Simulation summary

Q: What does DFT-PBEsol give for a neutral Cu-on-Ir antisite defect (CuIr) in Cu₄HfIr (space group F4̄3m) (cell size N_atoms = 24)?
A: The N(E) within ~0.4 eV of EF is 0.541 states/eV per atom.

Q: What does DFT (LDA) give for Mn substituting for Mo in TiMoNi2Al4 (space group Pmm2) (1 in 4)?
A: The N(E) within ~0.4 eV of EF is 0.729 states/eV per atom, the spin polarization ratio near the Fermi energy is -3.16 %, the total spin moment per cell is 1.575 μ_B and the maximum local spin moment is 2.018 μ_B.